Computed values

PBE0 gives a Zr–H defect pair (Zr(Hf)–H(i)) in monoclinic HfO2 (space group No. 14) a pairing energy for Zr(Hf)^0 + H(i)^+1 ⇌ (Zr(Hf)–H(i))^+1 (energy released on pairing) of 0.00 eV and a pairing energy for Zr(Hf)^0 + H(i)^-1 ⇌ (Zr(Hf)–H(i))^-1 (energy released on pairing) of 0.07 eV.